(111) Ta2WRu surface (space group Fm-3m, No. 225) | r2SCAN | E_surf: 3.40 J m⁻²